amorphous indium gallium zinc oxide with an atomic ratio of In:Ga:Zn = 3:2:1, O atom (bonded to 2 In and 1 Ga; 3.79 Å from the defect) at an O vacancy holding one H (charge -1; as H on metal; the missing O was bonded to 2 In, 1 Ga and 1 Zn; nearest metals Ga at 1.9 Å, Zn at 2.1 Å, In at 2.2 Å, In at 2.4 Å and In at 3.6 Å)
functional: HSE06 on r2SCAN geometries
remark: such values missed their lab check; a learned potential made the glass; it may ionize in a larger cell; metals trap two of the electrons, and in HSE06 such forms are almost never as stable as charge +1
NQCC C_Q for ¹⁷O: 4.55 MHz